Task: estimate the PBE+D3(BJ) result for PtTe2 in P-3m1 (-1% biaxial strain parallel to (10-10)).
Answer: density of states within about 0.2 eV of the Fermi level 0.435 states/eV per atom, energy relative to the unstrained cell 2.010 meV/atom and mean in-plane stress, positive in tension -1.299 GPa

Task: estimate the PBE0@PBE result for ordered SnS1.5Se0.5 in P3m1 (+3% (11-20) biaxial strain, out-of-plane dimension fixed).
Answer: calculated smallest direct gap 2.414 eV

Q: What does LDA give for Si4Ge3C in P-43m (remark: doubtful)?
A: The density of states within about 0.2 eV of the Fermi level is 0.055 states/eV per atom.

Task: estimate the r2SCAN result for orthorhombic CrLuO3 (remark: not the ground state).
Answer: magnetic moment 0.60 μB per atom

Task: estimate the PBE+D3(BJ) result for WS2 in P6_3/mmc (+3% biaxial strain parallel to (0001)).
Answer: strain normal to the (0001) plane -0.932 %

Q: What does r2SCAN give for Nb2Ti3MoN6 in P4/mmm (keeping the HfTi3Nb2N6 lattice)?
A: The calculated band gap is 0.00 eV.

Q: What does PBEsol give for SrCdF4 in R-3m (at 12 GPa)?
A: The lowest optical phonon at the zone centre (negative if imaginary) is 85.75 cm⁻¹, the mean electronic relative permittivity is 2.595, the long-wavelength refractive index (mean over directions) is 1.611 and the birefringence (extraordinary less ordinary index) is -0.009.

Q: What does optB88-vdW give for HgBr in I4/mmm (uniaxial ε_[100] = +1.6%, ε⊥ = 0) (remark: doubtful)?
A: The hole mass (harmonic mean over directions) is 0.713 m_e.